Simulation summary

- F4 K2 O2 W1 (C2/m): SCAN+rVV10 (remark: doubtful) mean electron effective mass 6.37 m_e
- B3 N2 Sb1 (R32): TPSS mean electron effective mass 0.86 m_e
- In3 O6 Sc1 (R3): r2SCAN+rVV10 mean electron effective mass 0.29 m_e
- As1 La1 O3 (R3m): PBEsol mean electron effective mass 1.05 m_e
- YCuMo2O8 (P-1): r²SCAN mean electron effective mass 1.40 m_e
- Ba3 Ni1 O4 (I4/mmm): PBEsol (remark: doubtful) mean electron effective mass 0.69 m_e
- Li2 Mg1 Rb2 Se4 Zn1 (C222): r2SCAN+D3(BJ)-ATM mean electron effective mass 0.25 m_e
- Cd1 Hg1 Mg1 Te3 (Cm): PBEsol+D3(BJ) mean electron effective mass 0.06 m_e
- Ga2 S5 Sb2 Se1 (C2): LDA mean electron effective mass 0.45 m_e
- S5 Sn3 Te1 (P31m): vdW-DF-C09 (remark: doubtful: it relaxed to a cell whose proportions differ from the given one's by over 8%) mean electron effective mass 0.30 m_e
- In2Al2P3Sb (Pmm2): r²SCAN mean electron effective mass 0.16 m_e
- CsAgS (P63/mmc): PBEsol mean electron effective mass 0.10 m_e